First-principles data

According to r²SCAN, NaPdZn (Amm2) has a density of 4.99 g/cm^3, a decomposition energy (negative if stable) of 24 meV per atom, a crystal binding energy relative to isolated atoms of 2.59 eV atom⁻¹ and a density of states at the Fermi level of 0.28 per eV per atom.
According to r²SCAN, YCr (Pbcm, #57) has a density of 4.97 g/cm^3, a decomposition energy (negative if stable) of 93 meV per atom, a crystal binding energy relative to isolated atoms of 3.71 eV atom⁻¹ and a density of states at the Fermi level of 0.45 per eV per atom.
According to r²SCAN+rVV10, ZrMo₂O₇ (P2₁/c, #14) has a density of 5.53 g/cm^3, a decomposition energy (negative if stable) of 76 meV per atom, a crystal binding energy relative to isolated atoms of 6.35 eV atom⁻¹ and a density of states at the Fermi level of 0.09 per eV per atom.
According to r²SCAN+rVV10, Zn4SnO5 (P21) has a density of 5.47 g/cm^3, a decomposition energy (negative if stable) of 32 meV per atom and a crystal binding energy relative to isolated atoms of 4.04 eV atom⁻¹.
At the r²SCAN level, Th₂IrS (I4₁/amd, #141) shows a density of 11.22 g/cm^3, a crystal binding energy relative to isolated atoms of 7.07 eV atom⁻¹ and a density of states at the Fermi level of 0.701 per eV per atom.
At the r²SCAN level, GaTa₃N₆ (C2, #5) shows a density of 9.34 g/cm^3, a decomposition energy (negative if stable) of 169 meV per atom and a crystal binding energy relative to isolated atoms of 6.52 eV atom⁻¹.
According to r²SCAN, MnP-type PdGe (Pnma) (no spin) has a density of 9.21 g/cm^3, a crystal binding energy relative to isolated atoms of 4.41 eV atom⁻¹ and a density of states at the Fermi level of 0.254 per eV per atom.
According to r²SCAN+U, VO₂(M1) (ISPIN = 1) has a density of 4.74 g/cm^3. Measurements on VO2 (P21/c) find a density of 4.65 g/cm³.
At the r²SCAN+rVV10 level, IrO₂ (P-3m1, #164) shows a density of 10.86 g/cm^3, a crystal binding energy relative to isolated atoms of 5.10 eV atom⁻¹ and a density of states at the Fermi level of 0.758 per eV per atom. Experimentally, IrO2 (P42/mnm) has a density of 11.7 g/cm³. Experimentally, IrO2 (tetragonal, P42/mnm) has a cohesive energy of 4.6736 eV per atom (0 K).
At the r²SCAN+rVV10 level, Mo2S5 (C2/c) shows a density of 4.59 g/cm^3, a decomposition energy (negative if stable) of 372 meV per atom, a crystal binding energy relative to isolated atoms of 4.39 eV atom⁻¹ and a density of states at the Fermi level of 0.46 per eV per atom.
At the r²SCAN+rVV10 level, NiAu₄S₃ (Pm, #6) shows a density of 10.84 g/cm^3, a decomposition energy (negative if stable) of 66 meV per atom, a crystal binding energy relative to isolated atoms of 3.80 eV atom⁻¹ and a density of states at the Fermi level of 0.25 per eV per atom.
At the r²SCAN+U level, Mg₄NiMn₃O₈ (R-3m, #166) shows a density of 4.69 g/cm^3 and a decomposition energy (negative if stable) of 31 meV per atom.
At the r²SCAN+U level, Li₂MnSn₃O₈ (R-3m, #166) shows a density of 5.30 g/cm^3 and a decomposition energy (negative if stable) of 28 meV per atom.
At the r²SCAN level, FeGaGe2 (P42/mnm) shows a density of 6.77 g/cm^3, a decomposition energy (negative if stable) of 233 meV per atom, a crystal binding energy relative to isolated atoms of 3.64 eV atom⁻¹ and a density of states at the Fermi level of 0.39 per eV per atom.
At the r²SCAN level, CaF₂ (P6/mmm, #191) shows a density of 2.90 g/cm^3, a decomposition energy (negative if stable) of 286 meV per atom and a crystal binding energy relative to isolated atoms of 5.24 eV atom⁻¹. Experiment gives CaF2 (Fm-3m) a density of 3.18 g/cm³ (natural) and a cohesive energy of 370.6 kcal/mol.
According to r²SCAN+U+rVV10, SnMo2O6 (P21/c) has a density of 6.44 g/cm^3, a decomposition energy (negative if stable) of 4 meV per atom and a density of states at the Fermi level of 0.06 per eV per atom.
According to r²SCAN, K₃CS₃Cl (R-3c, #167) has a density of 1.96 g/cm^3, a decomposition energy (negative if stable) of 74 meV per atom and a crystal binding energy relative to isolated atoms of 3.62 eV atom⁻¹.
At the r²SCAN+rVV10 level, WSb₂F (C2/m, #12) shows a density of 8.20 g/cm^3, a decomposition energy (negative if stable) of 86 meV per atom, a crystal binding energy relative to isolated atoms of 4.48 eV atom⁻¹ and a density of states at the Fermi level of 0.36 per eV per atom.
At the r²SCAN+rVV10 level, Bi2IrO5 (P1) shows a density of 10.37 g/cm^3, a decomposition energy (negative if stable) of 73 meV per atom, a crystal binding energy relative to isolated atoms of 4.52 eV atom⁻¹ and a density of states at the Fermi level of 0.19 per eV per atom.
At the r²SCAN level, TiGeF₆ (R3, #146) shows a density of 3.09 g/cm^3, a decomposition energy (negative if stable) of 10 meV per atom and a crystal binding energy relative to isolated atoms of 4.78 eV atom⁻¹.
According to r²SCAN, Tl₅PbSi₃ (P2₁/m, #11) has a density of 8.97 g/cm^3, a decomposition energy (negative if stable) of 38 meV per atom and a crystal binding energy relative to isolated atoms of 2.99 eV atom⁻¹.
At the r²SCAN+rVV10 level, AcW₂As₅ (P-1, #2) (ISPIN = 1) shows a density of 9.22 g/cm^3, a crystal binding energy relative to isolated atoms of 4.95 eV atom⁻¹ and a density of states at the Fermi level of 0.185 per eV per atom.
According to r²SCAN, Ta₇B₂ (Cmmm, #65) has a density of 15.80 g/cm^3, a decomposition energy (negative if stable) of 26 meV per atom, a crystal binding energy relative to isolated atoms of 7.95 eV atom⁻¹ and a density of states at the Fermi level of 0.73 per eV per atom.
According to r²SCAN, VMnIn₂ (P4/mbm, #127) has a density of 7.51 g/cm^3, a decomposition energy (negative if stable) of 103 meV per atom, a crystal binding energy relative to isolated atoms of 3.20 eV atom⁻¹ and a density of states at the Fermi level of 0.35 per eV per atom.
According to r²SCAN+rVV10, CuCdSi₃As₅ (P1, #1) has a density of 4.87 g/cm^3, a decomposition energy (negative if stable) of 19 meV per atom and a crystal binding energy relative to isolated atoms of 3.64 eV atom⁻¹.
At the r²SCAN level, Bi₂O₃ (R32, #155) shows a density of 8.65 g/cm^3, a decomposition energy (negative if stable) of 195 meV per atom and a crystal binding energy relative to isolated atoms of 3.71 eV atom⁻¹. Measurements on Bi2O3 (P21/c) find a cohesive energy of 1735.6 kJ/mol (298 K, standard enthalpy of atomisation). Measurements on Bi2O3 (α (bismite), P21/c) find a density of 9.371 g/cm³ (298 K, X-ray density).
According to r²SCAN, MgInSi (I4/mmm) has a density of 4.44 g/cm^3, a decomposition energy (negative if stable) of 194 meV per atom, a crystal binding energy relative to isolated atoms of 2.84 eV atom⁻¹ and a density of states at the Fermi level of 0.36 per eV per atom.
At the r²SCAN+rVV10 level, ScInHfS₅ (P-1, #2) shows a density of 4.49 g/cm^3, a decomposition energy (negative if stable) of 40 meV per atom and a crystal binding energy relative to isolated atoms of 5.19 eV atom⁻¹.
At the r²SCAN level, MgPtSn₂ (P3m1, #156) shows a density of 7.79 g/cm^3, a decomposition energy (negative if stable) of 57 meV per atom, a crystal binding energy relative to isolated atoms of 3.97 eV atom⁻¹ and a density of states at the Fermi level of 0.27 per eV per atom.
According to r²SCAN+rVV10, Ga₂GeSb (Pm, #6) has a density of 5.60 g/cm^3, a decomposition energy (negative if stable) of 42 meV per atom, a crystal binding energy relative to isolated atoms of 3.29 eV atom⁻¹ and a density of states at the Fermi level of 0.09 per eV per atom.
According to r²SCAN, Sr3Mo2Al3 (Cmcm) has a density of 3.71 g/cm^3, a decomposition energy (negative if stable) of 68 meV per atom, a crystal binding energy relative to isolated atoms of 3.60 eV atom⁻¹ and a density of states at the Fermi level of 0.56 per eV per atom.
According to r²SCAN, K₂Gd₃YCl₈ (P-1, #2) has a density of 4.07 g/cm^3, a decomposition energy (negative if stable) of 18 meV per atom and a crystal binding energy relative to isolated atoms of 4.19 eV atom⁻¹.